Computed values

At the r²SCAN level, the (102) surface of ZrTi3N3 [C2/m] shows a γ_surf of 1.81 J/m².
According to r2SCAN+rVV10, Li2PbSiTe4(110) surface [I-42m] (remark: may be polar) has a γ_surf of 0.59 J/m².
According to r²SCAN, the (0001) surface of GeSiC2 [P3m1] (remark: may be polar) has a γ_surf of 3.52 J/m².
At the r²SCAN level, BaHgLi5Sb4Y(0001) surface [P3m1] (remark: may be polar) shows a γ_surf of 0.50 J/m².